Simulation summary

At the DD-PBE0 on HSE06 geometries level, B-site Al adjacent to B-site Al (Al$_{B}$–Al$_{B}$) in h-BN (P6$_{3}$/mmc) (at the measured lattice, charge +1, spin 1/2, about C2 symmetry, nucleus: B with 3 N at 1.43 to 1.45 Å, 3.7 Å from the atom with the most spin, mean of 2 alike) shows an isotropic ¹¹B hyperfine coupling a of 0.76 MHz, an axial ¹¹B hyperfine coupling b (A∥ = a + 2b) of 0.71 MHz, a quadrupole coupling eQVzz/h of ¹¹B of 3.77 MHz and a net spin on the atom (in its Voronoi cell) of 0.001 electrons.
At the r²SCAN on HSE06 geometries level, Si-site B adjacent to Hf-site Ti (B$_{Si}$–Ti$_{Hf}$) in zircon-type HfSiO$_{4}$ (charge 0, spin 1/2, about Cs symmetry, nucleus: B with 3 O at 1.40 Å, part of the defect, 2.27 Å from the atom with the most spin) (remark: a lower, rearranged state exists; in a test radical the isotropic part was over 25% off the all-electron value) shows an isotropic ¹¹B hyperfine coupling a of -0.34 MHz and an axial ¹¹B hyperfine coupling b (A∥ = a + 2b) of 1.51 MHz.